Compound; Symmetry; Case; Method; Remark; Result
FeTa3; P4/mmm, No. 123; -; HSE06 hybrid DFT; -; atomic volume 17 A^3/atom
AlZn2LiO4; I-42m, No. 121; -; DFT (PBEsol); -; Debye characteristic temperature from elastic data 494.6 K
Ru2LaMgGe2; P4mm, No. 99; -; r2SCAN meta-GGA; -; "density of states within about 0.2 eV of the Fermi energy 0.371 states/eV per atom; direction-averaged Drude plasma frequency 2.871 eV; ħω_p,ab 3.032 eV; free-carrier plasma energy in the c direction 2.520 eV; direction-averaged ρλ 25.96 10⁻¹⁶ Ω m²; basal-plane resistivity scaling figure of merit (ρ_0λ) 22.67 10⁻¹⁶ Ω m²"
InKRb2Br4; P2/m, No. 10; -; optB88-vdW; -; atomic volume 38 A^3/atom
ordered Si0.5Ge0.375Sn0.125; Cm, No. 8; -; MACE-MPA-0 (machine-learned potential); without LO-TO splitting; top zone-centre optical mode 416 cm^-1
NiRu5; P-6m2, No. 187; +3.6% uniaxial strain along [1-100]; AM05; -; atomic volume 13 A^3/atom
Zr2BaNaO6; P4/mmm, No. 123; -; DFT-LDA; -; theoretical bandgap 0.0 eV
Zr5Mo; Cmmm; -; HSE06 hybrid DFT; -; atomic volume 22 A^3/atom
YSc6InN8; Cmmm; -; DFT-LDA; -; theoretical min. direct gap 0.289 eV
Sn2Ni2ScLa; P-3m1, No. 164; +2.25% shear strain between [11-20] and [0001]; MACE-MPA-0 (machine-learned potential); -; frequency of the lowest Γ-point optical mode (negative values denote imaginary frequencies) 60.10 cm^-1
Mg2C3; C2/m, No. 12; +1.2% uniaxial strain along [001]; HSE06 hybrid DFT; -; "distance from carbon to the furthest atom in its first coordination sphere 1.319 Å; average strain perpendicular to the loading direction -0.419 %"
La2Mg3; C2/m, No. 12; -; HISS; doubtful: the cells may differ in a second way, such as a distortion that only some of them made, so their differences needn't come from the stated change; density of states within about 0.4 eV of the Fermi energy 0.740 states/eV per atom
In2Nb5Ti; I4/mmm, No. 139; -; r2SCAN+SOC; -; density of states within about 0.2 eV of the Fermi energy 0.644 states/eV per atom
VTaCN; P-3m1, No. 164; -; rSCAN; -; theoretical bandgap 0.0 eV
Ru2TaSi; P4/mmm, No. 123; -; BEEF-vdW; -; atomic volume 14 A^3/atom
Mo2Nb2CN2; Imm2, No. 44; -; PET-MAD-S 1.6 (machine-learned potential); without LO-TO splitting; top zone-centre optical mode 633 cm^-1